Calculated properties

Q: What does r2SCAN meta-GGA give for RuAl2 in I4/mmm (at 12 GPa)?
A: The lowest optical phonon frequency at Γ (imaginary shown as negative) is 290.4 cm^-1.

Task: estimate the MACE-MPA-0 (machine-learned potential) result for SiGe in Pmma (+2% biaxial strain in the (010) plane).
Answer: lowest optical phonon frequency at Γ (imaginary shown as negative) 108.5 cm^-1

Q: What does HSE06@PBE give for RuIn3 in P42/mnm (+3% uniaxial strain along [110]) (remark: doubtful: the step to a band edge, which was taken from another method's bands, may not hold here)?
A: The computed band gap is 0.4 eV.

Q: What does DFT (PBE) give for CdZnSe2 in P-4m2?
A: The cell volume per atom is 27 Å³/atom.

Q: What does HSE06 hybrid DFT give for Zn2SSe in P3m1 (at 0.5 GPa)?
A: The computed lowest direct band-gap energy E_dir is 2.765 eV.

Q: What does PET-OMat-S (machine-learned potential) give for InAl4PN6 in P3m1?
A: The enthalpy of formation is -0.7 eV atom⁻¹.

Q: What does r2SCAN meta-GGA give for Ti2MoN3 in Immm?
A: The cell parameter a is 2.983 Å, the b lattice parameter is 4.266 Å, the cell length c is 9.152 Å, the density is 6.665 g/cm³, the average nearest-neighbor distance is 2.102 Å and the shortest Ti–neighbor distance in the first coordination shell is 2.079 Å.

Task: estimate the PBE+D3 result for a two-dimensional structure of Bi2Te3 (+2% biaxial strain in its plane).
Answer: E_vac − E_VBM 5.5 eV

Q: What does SevenNet-0 (machine-learned potential) give for cubic Ti2C?
A: The cell volume per atom is 13 Å³/atom.

Task: estimate the SevenNet-0 (machine-learned potential) result for CoPdNi in P3m1 (remark: without LO-TO splitting).
Answer: ω_max(Γ) 271 cm^-1

Q: What does PBE+D3(BJ) give for In2AlAs3 in I-4m2?
A: The Hill shear modulus is 29.74 GPa, the modulus of elasticity (Hill average) is 76.39 GPa, the elastic tensor component C11 is 105.8 GPa, the elastic tensor component C12 is 26.27 GPa and the elastic tensor component C13 is 45.82 GPa.

Task: estimate the PBE+D3(BJ) result for WSeTe in P63mc (+1.5% biaxial strain in the (0001) plane, other dimensions held) (remark: doubtful).
Answer: static dielectric constant κ 16

Q: What does DFT (PBE) give for B2AsSb in P-4m2?
A: The lowest optical phonon frequency at Γ (imaginary shown as negative) is 155.7 cm^-1.

Task: estimate the PET-OMAD-S (machine-learned potential) result for SrCa4S5 in R-3m.
Answer: bulk modulus B0 59 GPa

Q: What does DFT (PBEsol) give for Na5InGe2 in P21/m (+1.6% uniaxial strain along [100], other dimensions held)?
A: The computed band gap is 0.0 eV.

Q: What does HSE06@PBE give for Y2O2Se in P-3m1 (-1% uniaxial strain along [0001])?
A: The computed band gap is 3.3 eV.

Q: What does PW91 give for Ta5MoC6 in Cmmm?
A: The DOS near EF (about ±0.4 eV) is 0.370 states/eV per atom.

Q: What does rev-vdW-DF2 give for ZnSn3O4 in P4mm?
A: The hole effective mass (harmonic mean over directions) is 0.931 m_0.

Q: What does DFT-LDA give for Li3Ag3Cl5Br in P3m1?
A: The electron effective mass is 0.34 m_0.

Task: estimate the revPBE result for a two-dimensional structure of ZrSnS4 (on the lattice of ZrSnSe4).
Answer: electron affinity (EA) 6.2 eV

Q: What does DFT-LDA give for W2Re in Fmmm?
A: The DOS near EF (about ±0.2 eV) is 0.771 states/eV per atom and the mean Fermi speed is 6.769 10⁵ m/s.

Task: estimate the DFT (PBE) result for MgY2Ni2 in P4/mbm.
Answer: cell parameter a 7.323 Å and cell length c 3.766 Å

Q: What does r2SCAN meta-GGA give for Hf3TiO8 in P-43m?
A: The computed lowest direct band-gap energy E_dir is 3.852 eV.

Task: estimate the HSE06 hybrid DFT result for Na3PAs2I2 in Fmm2.
Answer: computed lowest direct band-gap energy E_dir 1.762 eV